First-principles data

- PH₃ on Si-terminated CoSi₂(111): rev-vdW-DF2 (remark: this method missed its lab check on binding energies) harmonic Gibbs free energy of adsorption at 10 Pa and 200 °C 0.01 eV, harmonic Gibbs free energy of adsorption at 10 Pa and 300 °C 0.26 eV, harmonic Gibbs free energy of adsorption at 10 Pa and 400 °C 0.50 eV
- HF adsorbed on Ir(211): rev-vdW-DF2 (remark: this method missed its lab check on binding energies) harmonic Gibbs free energy of adsorption at 10 Pa and 200 °C 0.67 eV, harmonic Gibbs free energy of adsorption at 10 Pa and 300 °C 0.86 eV, harmonic Gibbs free energy of adsorption at 10 Pa and 400 °C 1.04 eV
- SiH₂F₂ adsorbed on Ru/Si-terminated CsCl-type RuSi(110): r2SCAN+rVV10//rev-vdW-DF2 (remark: the same calculation in rev-vdW-DF2 missed its lab check on binding energies; some starts fell apart, so it may be short-lived) harmonic Gibbs free energy of adsorption at 10 Pa and 200 °C -0.66 eV, harmonic Gibbs free energy of adsorption at 10 Pa and 300 °C -0.40 eV, harmonic Gibbs free energy of adsorption at 10 Pa and 400 °C -0.15 eV
- Al(N(CH₃)₂)3 adspecies on the (111) surface of Al/Sc-terminated Al₃Sc: rev-vdW-DF2 (remark: this method missed its lab check on binding energies) harmonic Gibbs free energy of adsorption at 10 Pa and 200 °C -0.58 eV, harmonic Gibbs free energy of adsorption at 10 Pa and 300 °C -0.29 eV, harmonic Gibbs free energy of adsorption at 10 Pa and 400 °C 0.00 eV
- SiHF₃(ads) on Si-terminated MoSi₂(112), tetragonal phase: optB88-vdW//rev-vdW-DF2 (remark: the same calculation in rev-vdW-DF2 missed its lab check on binding energies) harmonic Gibbs free energy of adsorption at 10 Pa and 200 °C 0.80 eV, harmonic Gibbs free energy of adsorption at 10 Pa and 300 °C 1.01 eV, harmonic Gibbs free energy of adsorption at 10 Pa and 400 °C 1.22 eV
- Al(CH3CH(CH2)CH3)2Cp adsorbed on Al/Ir-terminated IrAl(110): optB88-vdW//rev-vdW-DF2 (remark: the same calculation in rev-vdW-DF2 missed its lab check on binding energies) harmonic Gibbs free energy of adsorption at 10 Pa and 200 °C -1.31 eV, harmonic Gibbs free energy of adsorption at 10 Pa and 300 °C -0.96 eV, harmonic Gibbs free energy of adsorption at 10 Pa and 400 °C -0.60 eV
- Cu(hfac)2 adsorbed on Al-terminated θ-CuAl2(001), hfac: hexafluoroacetylacetonate: RPBE//rev-vdW-DF2 (remark: the same calculation in rev-vdW-DF2 missed its lab check on binding energies) harmonic Gibbs free energy of adsorption at 10 Pa and 200 °C -1.76 eV, harmonic Gibbs free energy of adsorption at 10 Pa and 300 °C -1.43 eV, harmonic Gibbs free energy of adsorption at 10 Pa and 400 °C -1.10 eV
- Mo(CO)₆ adsorbed on the Mo (110) facet: rev-vdW-DF2 (remark: this method missed its lab check on binding energies) harmonic Gibbs free energy of adsorption at 10 Pa and 200 °C -3.25 eV, harmonic Gibbs free energy of adsorption at 10 Pa and 300 °C -2.93 eV, harmonic Gibbs free energy of adsorption at 10 Pa and 400 °C -2.62 eV
- Al(N(CH$_3$)$_2$)2Cl adsorbed on the Al/Co-terminated CoAl(110) surface: optB88-vdW//rev-vdW-DF2 (remark: the same calculation in rev-vdW-DF2 missed its lab check on binding energies) harmonic Gibbs free energy of adsorption at 10 Pa and 200 °C -1.18 eV, harmonic Gibbs free energy of adsorption at 10 Pa and 300 °C -0.86 eV, harmonic Gibbs free energy of adsorption at 10 Pa and 400 °C -0.55 eV
- AlH3 adsorbed on Al-terminated Al3Ti(110): rev-vdW-DF2 (remark: this method missed its lab check on binding energies) harmonic Gibbs free energy of adsorption at 10 Pa and 200 °C -0.70 eV, harmonic Gibbs free energy of adsorption at 10 Pa and 300 °C -0.45 eV, harmonic Gibbs free energy of adsorption at 10 Pa and 400 °C -0.21 eV
- PF₃ on Al-terminated RuAl(100): optB88-vdW//rev-vdW-DF2 (remark: the same calculation in rev-vdW-DF2 missed its lab check on binding energies; an adsorbate has partly split; some starts fell apart, so it may be short-lived) harmonic Gibbs free energy of adsorption at 10 Pa and 200 °C -0.76 eV, harmonic Gibbs free energy of adsorption at 10 Pa and 300 °C -0.52 eV, harmonic Gibbs free energy of adsorption at 10 Pa and 400 °C -0.29 eV
- I2 adsorbed on Ni/Si-terminated NiSi(111): rev-vdW-DF2 (remark: this method missed its lab check on binding energies; some starts fell apart, so it may be short-lived) harmonic Gibbs free energy of adsorption at 10 Pa and 200 °C 0.15 eV, harmonic Gibbs free energy of adsorption at 10 Pa and 300 °C 0.38 eV, harmonic Gibbs free energy of adsorption at 10 Pa and 400 °C 0.60 eV
- CH2NH adsorbed on Si-terminated MnP-type RhSi(011) (axes b < a < c): rev-vdW-DF2 (remark: this method missed its lab check on binding energies) harmonic Gibbs free energy of adsorption at 10 Pa and 200 °C -0.13 eV, harmonic Gibbs free energy of adsorption at 10 Pa and 300 °C 0.14 eV, harmonic Gibbs free energy of adsorption at 10 Pa and 400 °C 0.41 eV
- CH₃Cl adsorbate on an ε-TaN(101̄1) slab with N termination: r2SCAN+rVV10//rev-vdW-DF2 (remark: the same calculation in rev-vdW-DF2 missed its lab check on binding energies) harmonic Gibbs free energy of adsorption at 10 Pa and 200 °C -0.14 eV, harmonic Gibbs free energy of adsorption at 10 Pa and 300 °C 0.08 eV, harmonic Gibbs free energy of adsorption at 10 Pa and 400 °C 0.30 eV
- cyclo[CH2CH2CH2CH2CHCH] adsorbed on Al-terminated γ-TiAl(110): optB88-vdW//rev-vdW-DF2 (remark: the same calculation in rev-vdW-DF2 missed its lab check on binding energies) harmonic Gibbs free energy of adsorption at 10 Pa and 200 °C 0.54 eV, harmonic Gibbs free energy of adsorption at 10 Pa and 300 °C 0.78 eV, harmonic Gibbs free energy of adsorption at 10 Pa and 400 °C 1.01 eV
- HMe-amd adsorbed on Al/Ni-terminated NiAl(110), HMe-amd: N,N'-dimethylacetamidine: rev-vdW-DF2 (remark: this method missed its lab check on binding energies) harmonic Gibbs free energy of adsorption at 10 Pa and 200 °C 0.23 eV, harmonic Gibbs free energy of adsorption at 10 Pa and 300 °C 0.56 eV, harmonic Gibbs free energy of adsorption at 10 Pa and 400 °C 0.88 eV